| compound | space group | theory | net magnetization [μB per atom] |
|---|---|---|---|
| Tl2NpBr2Cl4 | C2/m, No. 12 | r²SCAN+U | 0.33 |
| LuCr4Al8 | I4/mmm, No. 139 | r2SCAN | 0.00 |
| UCoGa5 | P4/mmm, No. 123 | r2SCAN | 0.00 |
| TiNi9As2 | P4/mmm, No. 123 | r2SCAN | 0.07 |
| NaCoPO4 | Pnma, No. 62 | r²SCAN+U | 0.00 |
| SrCrIrO6 | P312 | r2SCAN | 0.00 |
| Ti5NbBi2 | I4/mmm | r2SCAN | 0.00 |
| ZrNi5Al4 | P4/mmm | r2SCAN | 0.04 |
| LiEuVF6 | C2/c, No. 15 | r²SCAN+U | 1.00 |
| K5OsO6 | C2/m, No. 12 | r2SCAN | 0.00 |
| Ta2MnAl3 | R-3m, No. 166 | r2SCAN | 0.00 |
| Li3FeF6 | Pna21 | r²SCAN+U | 0.50 |